First-principles data

Compound; Space group; System; Theory; Result
diamond cubic Si; Fd-3m; C on Si's site next to interstitial F, charge -1, Cs but nearly C2v symmetry; r2SCAN; "mean C–Si distance over 2 neighbors of the defect C atom in a 64-site cell with one k-point 1.980 Å; length of the shortest F–Si bond at the defect center in a supercell of 64 lattice sites with single-k-point sampling 1.825 Å; net spin magnetic moment 0 μ_B"
beta-silicon nitride; -; C_N-Ge_Si associate, charge state -1, C1 symmetry; RPBE at r2SCAN's lattice; average distance between the defect C atom and 2 neighboring Si atoms 1.730 Å
alpha-quartz silicon dioxide; P3221; C_O-Ge_Si associate, charge state -2, C1 symmetry; PBEsol at r2SCAN's lattice; average distance between the defect C atom and 2 neighboring Si atoms 1.774 Å